Simulation summary

According to r2SCAN, Se replacing Ti at the I_2 fault, (0001) plane, in Ti (titanium) (P63/mmc) (remark: this method probably overstates the magnetism) has a d_min(Se–X) at the site nearest the fault plane, X = any neighboring atom of 2.844 Å, a distance between Se and its closest neighboring atom, far from the fault of 2.855 Å and a relaxation volume far from the fault of -4.8 Å3. According to r2SCAN, selenium on an arsenic site at an antiphase domain boundary lying on (110) in AlAs (aluminium arsenide) (F-43m) (after shear displacement parallel to the boundary plane, starting from the ideal structure, defect charge q = +1) has a d_min(Se–X) at the site nearest the fault plane, X = any neighboring atom of 2.517 Å and a distance between Se and its closest neighboring atom, far from the fault of 2.555 Å.